{"formula": "Rb3Na3As2", "sg": "R-3m", "xc": "OFR2", "effective mass of electrons [m₀]": 0.10}
{"formula": "In2SSe2", "sg": "I41md", "xc": "PBEsol", "effective mass of electrons [m₀]": 0.20}
{"formula": "TlNbO3", "sg": "R3m", "xc": "TASK", "effective mass of electrons [m₀]": 1.29}
{"formula": "Sr2ScNbO6", "sg": "Fm-3m", "xc": "r²SCAN+D3(BJ)-ATM", "effective mass of electrons [m₀]": 0.62}
{"formula": "CaAlPO", "sg": "P63mc", "xc": "mBJ", "effective mass of electrons [m₀]": 0.40}
{"formula": "KHBr2", "sg": "C2/c", "xc": "PBEsol", "effective mass of electrons [m₀]": 0.39}
{"formula": "InSbO3", "sg": "R3m", "xc": "r²SCAN+rVV10", "effective mass of electrons [m₀]": 0.49}
{"formula": "TlIn4Cl2Br3", "sg": "C2/m", "xc": "PBEsol", "remark": "doubtful", "effective mass of electrons [m₀]": 0.25}
{"formula": "FrCsKLaI6", "sg": "F-43m", "xc": "HSE06", "remark": "doubtful", "effective mass of electrons [m₀]": 1.07}
{"formula": "Cd2HgZnS4", "sg": "Pmm2", "xc": "WC", "effective mass of electrons [m₀]": 0.10}
{"formula": "ZnAu2F8", "sg": "C2/m", "xc": "BEEF-vdW", "remark": "doubtful", "effective mass of electrons [m₀]": 1.25}
{"formula": "NaLa2TaS4O2", "sg": "P1", "xc": "PBEsol", "remark": "doubtful", "effective mass of electrons [m₀]": 0.73}
{"formula": "Al2S2Se", "sg": "Imm2", "xc": "PBEsol", "effective mass of electrons [m₀]": 0.38}
{"formula": "Na2InPS4", "sg": "I-42m", "xc": "LDA", "remark": "doubtful", "effective mass of electrons [m₀]": 0.55}
{"formula": "BaPbCl4", "sg": "P4/mmm", "xc": "r²SCAN-L", "effective mass of electrons [m₀]": 0.48}
{"formula": "Li2CdSiS2Te2", "sg": "Fmm2", "xc": "TASK", "effective mass of electrons [m₀]": 0.32}
{"formula": "C5As4", "sg": "R3c", "xc": "rVV10", "effective mass of electrons [m₀]": 1.08}
{"formula": "CsYSe2", "sg": "P-3m1", "xc": "LDA+SOC", "remark": "doubtful", "effective mass of electrons [m₀]": 0.48}
{"formula": "CsRbNa2Zr2O6", "sg": "Amm2", "xc": "r2SCAN", "effective mass of electrons [m₀]": 0.56}
{"formula": "Ba2ZnH6", "sg": "P-3m1", "xc": "revTPSS", "effective mass of electrons [m₀]": 0.38}
{"formula": "Y2ScAlN4", "sg": "Pmmm", "xc": "r²SCAN+SOC", "remark": "doubtful", "effective mass of electrons [m₀]": 0.28}
{"formula": "Pb2CaS3", "sg": "P-3m1", "xc": "LDA", "effective mass of electrons [m₀]": 0.20}
{"formula": "CdMg3STe3", "sg": "R3m", "xc": "MS0", "effective mass of electrons [m₀]": 0.21}
{"formula": "Cs3RbAu2Bi2", "sg": "Pm", "xc": "vdW-DF-cx", "effective mass of electrons [m₀]": 0.22}
{"formula": "KLuTe2", "sg": "R-3m", "xc": "AM05", "effective mass of electrons [m₀]": 0.43}
{"formula": "CsRb2Ir3Se6", "sg": "Cm", "xc": "r²SCAN-L", "remark": "doubtful", "effective mass of electrons [m₀]": 0.39}
{"formula": "TlSeS", "sg": "P21/c", "xc": "PBEsol", "effective mass of electrons [m₀]": 0.75}
{"formula": "Al4PAsSb2", "sg": "Pmm2", "xc": "r2SCAN", "remark": "doubtful", "effective mass of electrons [m₀]": 0.32}
{"formula": "In5P4As", "sg": "I-4m2", "xc": "PBEsol", "effective mass of electrons [m₀]": 0.03}
{"formula": "LiHfRhPb", "sg": "F-43m", "xc": "r2SCAN", "remark": "doubtful", "effective mass of electrons [m₀]": 2.05}
{"formula": "BaSrAuP", "sg": "F-43m", "xc": "EV93", "effective mass of electrons [m₀]": 0.18}
{"formula": "CuBiO4", "sg": "I-4", "xc": "r2SCAN", "effective mass of electrons [m₀]": 0.57}